Task: estimate the DFT (r2SCAN) result for the HgZn2Te3(010) surface [No. 9] (19.8 Å thick film).
Answer: EA 4.0 eV

Task: estimate the hybrid DFT (HSE06) result for Ir5Cu2 [No. 71].
Answer: theoretical band gap 0.0 eV